* CuAu-type InGaP2: r2SCAN meta-GGA Frohlich coupling (hole) 0.24, Frohlich coupling (electron) 0.13